Calculated properties

At the LAK on r2SCAN geometries level, an In atom (bonded to 5 O at 2.05 to 2.39 Å) in underdense amorphous InGaZnO4 of density 4.75 g/cm³ (undefected host, quenched structure no. 7) (remark: such values missed their lab check, which had only other elements; a learned potential made the glass) shows a quadrupole coupling constant C_Q of ¹¹⁵In of -160 MHz.
At the LAK on r2SCAN geometries level, an In atom (bonded to 4 O and 1 H; to 4 O without the defect; 2.03 Å from the defect) at an O vacancy holding one H (charge -1; as H on metal; the missing O was bonded to 2 In and 2 Zn; nearest metals Zn at 1.9 Å, In at 2.1 Å, In at 2.1 Å, Zn at 2.5 Å and In at 3.2 Å) in amorphous indium gallium zinc oxide with an atomic ratio of In:Ga:Zn = 5:1:6 (remark: such values missed their lab check, which had only other elements; a learned potential made the glass; it may ionize in a larger cell; metals trap two of the electrons, and in HSE06 such forms are almost never as stable as charge +1) shows a quadrupole coupling constant C_Q of ¹¹⁵In of 215 MHz.